Calculated properties

La₃CSb (space group P6₃/mmc) by r2SCAN+rVV10 → mean imaginary dielectric constant ε₂ due to interband transitions at wavelengths of 800 to 2500 nm 22